Simulation summary

- Cd1 Se1, film, in (10-10) orientation,, thickness of about 11 Å, with substitution of the outermost Se by S: WC calculated lowest direct bandgap 1.385 eV